Calculations on Mg2Hf2Ti (I4/mmm) with r2SCAN meta-GGA yield an electronic DOS in a window of about ±0.4 eV centered on the Fermi energy of 0.715 states/eV per atom.

Calculations on a neutral yttrium vacancy (V_Y) in intermetallic Y3AgIn5 (P31m, #157) (27-atom cell) with DFT (PBEsol) yield an electronic DOS in a window of about ±0.4 eV centered on the Fermi energy of 0.432 states/eV per atom.

Calculations on a neutral scandium-on-gold antisite defect (Sc_Au) in intermetallic ScPdAuAg (I-4m2, #119) (32-atom cell) with r2SCAN meta-GGA yield an electronic DOS in a window of about ±0.4 eV centered on the Fermi energy of 0.440 states/eV per atom.

Calculations on Hg substituting for Al (site 3 of 3) in FeCo6Al5 (C2/m) (1 in 15) with DFT (PBEsol) yield an electronic DOS in a window of about ±0.4 eV centered on the Fermi energy of 0.542 states/eV per atom, a DOS spin polarization near E_F of 8.97 %, a total magnetic moment per cell of 15.42 Bohr magnetons and a highest spin moment of any atom of 2.738 Bohr magnetons.

With WC, we obtain for a neutral nitrogen interstitial (N_i) in VHf2TaC4 (vanadium hafnium tantalum carbide) (R-3m, #166) (32-atom cell) an electronic DOS in a window of about ±0.4 eV centered on the Fermi energy of 0.325 states/eV per atom.

With HSE06 hybrid DFT, we obtain for a lithium atom occupying a zinc lattice site (Li_Zn) in intermetallic YRh2Zn3 (P6/mmm, #191) (1 in 18) an electronic DOS in a window of about ±0.4 eV centered on the Fermi energy of 0.397 states/eV per atom.

With DFT (PBEsol), we obtain for a germanium atom occupying an aluminum lattice site (Ge_Al) (next to 8 Al and 4 W) in intermetallic Ti2WAgAl8 (P4mm, #99) (1 in 16) an electronic DOS in a window of about ±0.4 eV centered on the Fermi energy of 0.556 states/eV per atom and a highest spin moment of any atom of 0.019 Bohr magnetons.

Calculations on a neutral palladium vacancy (V_Pd) (next to 8 Pd and 4 Ti) in intermetallic TiPd6Bi (P4/mmm, #123) (32-atom cell) with HSE06 hybrid DFT yield an electronic DOS in a window of about ±0.4 eV centered on the Fermi energy of 0.396 states/eV per atom.

With DFT (PBEsol), we obtain for a potassium atom occupying a barium lattice site (K_Ba) in Ba2HfTaO6 (barium hafnium tantalum oxide) (Fm-3m, #225) (1 in 8) an electronic DOS in a window of about ±0.4 eV centered on the Fermi energy of 0.162 states/eV per atom.

With MS-B86bl, we obtain for a neutral Ru-on-Nb antisite in YNb2Ru3 (P4/mmm) (24-atom cell) an electronic DOS in a window of about ±0.4 eV centered on the Fermi energy of 0.821 states/eV per atom.

With HISS, we obtain for a neutral oxygen interstitial (O_i) in intermetallic TiRhCu (I4mm, #107) (27-atom cell) an electronic DOS in a window of about ±0.4 eV centered on the Fermi energy of 0.302 states/eV per atom.

Calculations on a silicon atom occupying a tellurium lattice site (Si_Te) (6-fold site) in Bi2Te3-type In2Te3 (R-3m, #166) (1 in 21) with rVV10 yield an electronic DOS in a window of about ±0.4 eV centered on the Fermi energy of 0.519 states/eV per atom.

With DFT (PBEsol), we obtain for a neutral arsenic vacancy (V_As) (5-fold site) in HfZrGe2As2 (P4mm, #99) (24-atom cell) an electronic DOS in a window of about ±0.4 eV centered on the Fermi energy of 0.394 states/eV per atom.

Calculations on intermetallic AgAuAl2 (P-1, #2) with HSE06 hybrid DFT yield an electronic DOS in a window of about ±0.4 eV centered on the Fermi energy of 0.185 states/eV per atom.

Calculations on a neutral oxygen interstitial (O_i) in intermetallic TaNi14Zn (P4/mmm, #123) (32-atom cell) with r2SCAN meta-GGA yield an electronic DOS in a window of about ±0.4 eV centered on the Fermi energy of 0.963 states/eV per atom, a DOS spin polarization near E_F of -62.42 %, a total magnetic moment per cell of 13.64 Bohr magnetons and a highest spin moment of any atom of 0.923 Bohr magnetons.

With HISS+SOC, we obtain for FeAl6Si2 (P-62m) an electronic DOS in a window of about ±0.4 eV centered on the Fermi energy of 0.234 states/eV per atom.

With MS-PBEl, we obtain for La8SbP3Te4 (R-3m) an electronic DOS in a window of about ±0.4 eV centered on the Fermi energy of 0.413 states/eV per atom.

Calculations on a bismuth atom occupying a silicon lattice site (Bi_Si) in A15 Nb3Si (1 in 16) with r2SCAN meta-GGA yield an electronic DOS in a window of about ±0.4 eV centered on the Fermi energy of 0.980 states/eV per atom.

With TASK, we obtain for a titanium atom occupying a hafnium lattice site (Ti_Hf) in HfNi2B2 (hafnium nickel boride) (I4/mmm, #139) (1 in 5) an electronic DOS in a window of about ±0.4 eV centered on the Fermi energy of 0.493 states/eV per atom.

With r2SCAN meta-GGA, we obtain for a germanium atom occupying a phosphorus lattice site (Ge_P) (site 4 of 8) in Ta3Nb5P8 (tantalum niobium phosphide) (Cm, #8) (1 in 16) an electronic DOS in a window of about ±0.4 eV centered on the Fermi energy of 0.305 states/eV per atom.

Calculations on intermetallic Co2Ni2Cu (P-3m1, #164) with DFT (PBEsol) yield an electronic DOS in a window of about ±0.4 eV centered on the Fermi energy of 0.959 states/eV per atom, a DOS spin polarization near E_F of -51.16 % and a highest spin moment of any atom of 1.658 Bohr magnetons.

Calculations on a neutral ruthenium vacancy (V_Ru) in intermetallic Zr2RuGa8 (P4/mmm, #123) (44-atom cell) with DFT (PBEsol) yield an electronic DOS in a window of about ±0.4 eV centered on the Fermi energy of 0.383 states/eV per atom.

Calculations on a sulfur atom occupying a phosphorus lattice site (S_P) in Pd7SnP2Te2 (I4/mmm, #139) (12.5% S) with HSE06 hybrid DFT yield an electronic DOS in a window of about ±0.4 eV centered on the Fermi energy of 0.321 states/eV per atom.

With DFT (PBEsol), we obtain for a neutral scandium-on-gallium antisite defect (Sc_Ga) (site 2 of 2) in intermetallic Sc4PdGa3 (P4/mmm, #123) (32-atom cell) an electronic DOS in a window of about ±0.4 eV centered on the Fermi energy of 0.745 states/eV per atom.

Calculations on a neutral Ge vacancy (next to 1 Ge and 4 Ru) in La2Ru3RhGe4 (P-4m2) (30-atom cell) with BEEF-vdW yield an electronic DOS in a window of about ±0.4 eV centered on the Fermi energy of 0.599 states/eV per atom.

With rev-vdW-DF2, we obtain for an indium atom occupying a platinum lattice site (In_Pt) (next to 6 Se) in PtSeTe (C2/m, #12) (8.33% In) an electronic DOS in a window of about ±0.4 eV centered on the Fermi energy of 0.339 states/eV per atom.

Calculations on Cl substituting for O in Zr5Pb3O (P63/mcm) (1 in 4) with DFT (PBEsol) yield an electronic DOS in a window of about ±0.4 eV centered on the Fermi energy of 0.553 states/eV per atom.

Calculations on a neutral gallium vacancy (V_Ga) (next to 2 Ga and 4 Zn) in intermetallic Zn3Ga5 (R-3m, #166) (32-atom cell) with DFT-LDA yield an electronic DOS in a window of about ±0.4 eV centered on the Fermi energy of 0.352 states/eV per atom.

With r2SCAN meta-GGA, we obtain for intermetallic Ba4Pd3 (I-43d, #220) an electronic DOS in a window of about ±0.4 eV centered on the Fermi energy of 0.567 states/eV per atom.

With r2SCAN meta-GGA, we obtain for BaCo2P4 (I4/mmm) an electronic DOS in a window of about ±0.4 eV centered on the Fermi energy of 0.591 states/eV per atom.

Calculations on a neutral aluminum vacancy (V_Al) (next to 8 Al, 1 Nb and 3 Ti) in intermetallic TiNbAl6 (C2/m, #12) (24-atom cell) with DFT (PBEsol) yield an electronic DOS in a window of about ±0.4 eV centered on the Fermi energy of 0.498 states/eV per atom.

With r²SCAN+rVV10, we obtain for a lead atom occupying a zirconium lattice site (Pb_Zr) in ZrTi2N3 (zirconium titanium nitride) (P-3m1, #164) (1 in 8) an electronic DOS in a window of about ±0.4 eV centered on the Fermi energy of 0.380 states/eV per atom.